Calculated properties

| Formula | Space group | System | Theory | Remark | Result |
|---|---|---|---|---|---|
| Al₃RuTi₂ | P3m1, #156 | - | rSCAN | - | DOS within ~0.2 eV of EF 0.877 states/eV per atom |
| TaIr2Cu | I4/mmm | -0.8% biaxial strain in the (001) plane | HSE06 hybrid DFT | - | DOS within ~0.2 eV of EF 0.322 states/eV per atom; ⟨vF⟩ 7.876 10⁵ m/s; total energy per atom referenced to zero strain 1.409 meV per atom; mean biaxial stress (tension positive) -1.913 GPa |
| Ga2AlN2P | P3m1 | -2% biaxial strain in the (11-20) plane | DFT-LDA | - | DOS within ~0.2 eV of EF 0.071 states/eV per atom |
| CdPPt₅ | P4/mmm, #123 | in the MgPt₅P lattice | HSE06 hybrid DFT | - | DOS within ~0.2 eV of EF 0.315 states/eV per atom |
| AgW₅ | Cmmm, #65 | (001) plane strained biaxially by +2% | r²SCAN+D3(BJ)+SOC | - | DOS within ~0.2 eV of EF 0.717 states/eV per atom; total energy per atom referenced to zero strain 17.88 meV per atom; mean biaxial stress (tension positive) 8.486 GPa |
| Sr2PdLiN | P4/mmm | - | r2SCAN meta-GGA | - | DOS within ~0.2 eV of EF 0.093 states/eV per atom |
| FeNb₅ | P4/mmm, #123 | - | HSE06 hybrid DFT | - | DOS within ~0.2 eV of EF 0.832 states/eV per atom; spin polarisation of the electronic states near the Fermi level 3.52 %; largest atomic spin magnetic moment 2.841 μB |
| PdTi | P4/nmm, #129 | - | PBEsol+SOC | - | DOS within ~0.2 eV of EF 1.000 states/eV per atom |
| TiCoIrAl | Pmmm | - | PBEsol+SOC | - | DOS within ~0.2 eV of EF 0.565 states/eV per atom; largest atomic spin magnetic moment 0.873 μB; largest single-atom μ_orb (magnitude) 0.019 μB |
| Au₄In₃ | I4/mmm, #139 | - | r2SCAN meta-GGA | - | DOS within ~0.2 eV of EF 0.270 states/eV per atom |
| Ca₄IrLa₄Ru | I4/mmm, #139 | (001) plane strained biaxially by -1% | r2SCAN meta-GGA | - | DOS within ~0.2 eV of EF 0.834 states/eV per atom; total energy per atom referenced to zero strain 2.148 meV per atom; mean biaxial stress (tension positive) -0.904 GPa |
| NiAs-type niobium monosulfide | - | - | r²SCAN+SOC | - | DOS within ~0.2 eV of EF 0.629 states/eV per atom |
| CuSn5 | Cmmm | - | BEEF-vdW | - | DOS within ~0.2 eV of EF 0.519 states/eV per atom |
| BiCsN | C2/m, #12 | (010) plane strained biaxially by +2% | HSE06 hybrid DFT | doubtful: it relaxed to a cell whose proportions differ from the given one's by over 8% | DOS within ~0.2 eV of EF 0.500 states/eV per atom; total energy per atom referenced to zero strain 1.135 meV per atom; mean biaxial stress (tension positive) 0.208 GPa |
| Cu₂NiSc₃ | Cmmm, #65 | (001) plane strained biaxially by +3% | r2SCAN meta-GGA | - | DOS within ~0.2 eV of EF 0.664 states/eV per atom; mean biaxial stress (tension positive) 4.376 GPa |
| AuCa₂NSr | P4/mmm, #123 | - | MN12-L | - | DOS within ~0.2 eV of EF 0.538 states/eV per atom |
| ScSbSe | P4/nmm | +4.5% uniaxial strain along [001] | r²SCAN+SOC | - | DOS within ~0.2 eV of EF 0.420 states/eV per atom; σ_uniaxial (tensile > 0) 3.822 GPa |
| GaNi₂Pd | P4/mmm, #123 | (110) plane strained biaxially by +1.6% | revTPSS | - | DOS within ~0.2 eV of EF 0.768 states/eV per atom; ⟨vF⟩ 2.728 10⁵ m/s; spin polarisation of the electronic states near the Fermi level -60.05 %; largest atomic spin magnetic moment 0.401 μB |
| AuHfZn₂ | F-43m, #216 | - | DFT-LDA | - | DOS within ~0.2 eV of EF 0.335 states/eV per atom; ⟨vF⟩ 6.853 10⁵ m/s |
| SrCaIr2Fe2Sn4 | C222 | - | HSE06 hybrid DFT | not the ground state | DOS within ~0.2 eV of EF 0.305 states/eV per atom; spin polarisation of the electronic states near the Fermi level 41.99 %; largest atomic spin magnetic moment 3.361 μB |
| As₂ScY | R-3m, #166 | in the YScSb₂ lattice | SCAN+rVV10 | - | DOS within ~0.2 eV of EF 0.073 states/eV per atom |
| InScCu2O2Te2 | P4mm | at 5 GPa | DFT (PBEsol) | - | DOS within ~0.2 eV of EF 0.215 states/eV per atom |
| INSn | P4/nmm, #129 | in the CeNI lattice | HSE06+D3(BJ) | - | DOS within ~0.2 eV of EF 0.306 states/eV per atom |
| Ag₂AuZn | P4/mmm, #123 | in the AuCu₂Zn lattice | MN12-SX | - | DOS within ~0.2 eV of EF 0.215 states/eV per atom; ⟨vF⟩ 13.30 10⁵ m/s |